An O atom (bonded to 1 In, 1 Ga and 1 Zn at 1.82 to 2.17 Å) in amorphous InGaZnO4 of low density (5.24 g/cm³) (defect-free, quenched sample 1) was studied in LAK on r²SCAN geometries (remark: such values missed their lab check; a learned potential made the glass), where its quadrupole coupling C_Q of ¹⁷O equals 4.50 MHz.